According to DFT (r2SCAN), tetragonal HLaLiP in P4/nmm has an electron effective mass mn* (density of states) of 0.63 m₀, a Nc at 300 K of 1.2e+19 per cm³, an energy separation to the next conduction band of 1.08 eV, an effective mass of a hole (m*h) of 0.75 m₀, a m*_DOS,h of 1.6 m₀ and an effective density of states at the valence band edge at 300 K of 5e+19 per cm³.
According to DFT (r2SCAN), monoclinic F₈K₂NaPb in P2/m has an electron effective mass mn* (density of states) of 11 m₀, a Nc at 300 K of 8.8e+20 per cm³, a ΔE to next CB (same spin) of 1.71 eV, an E_CBM(opposite spin) − E_CBM of 1.70 eV, an effective mass of a hole (m*h) of 22 m₀ and a m*_DOS,h of 12 m₀.